First-principles data

We ran r²SCAN+rVV10 on the reaction O-H* + ZrCl4 → O-ZrCl3* + HCl (first ligand exchange) on OH-functionalized Si(100)-(2×1) with one OH/H pair on each dimer, identically oriented throughout the row (1.18 nm² supercell) (remark: its k-points omit Γ, so the gap may be too wide) and found that its calculated thin-slab band gap with surface states for the starting surface is 1.55 eV, its calculated thin-slab band gap including surface states at the transition state is 1.55 eV and its calculated E_gap (thin slab, incl. surface states, after reaction, any gas product removed) is 1.55 eV.
We ran HSE06-D3(BJ)//r²SCAN+rVV10 on the etch step (*O)2SiF2 + Cl2(g) → (*O)SiClF2 + *OCl (Cl2 breaking the Si-O back bond; once the site has reacted with 1 HF) on amorphous SiO₂ with a surface OH density of 4.1 nm⁻² (fourfold-coordinated Si, initially 1.57/1.58 Å from its F neighbors and 1.61/1.61 Å from its O neighbors, 1.61 Å bond dissociates, 1.45 nm² simulation cell) (remark: one patch of a glass that a learned potential made; one site of one small amorphous model; the surface is metastable, as it has a lower form) and found that its calculated electronic band gap of the thin slab prior to the step, with surface states included is 7.37 eV, its vacuum-aligned HOMO level of the starting slab is -9.31 eV, its E_LUMO − E_vac of the slab before reaction is -1.94 eV, its calculated band gap of the thin slab at the transition state, including surface states is 4.59 eV and its calculated energy gap E_g of the thin slab with its surface states after reaction, before product desorption is 5.50 eV.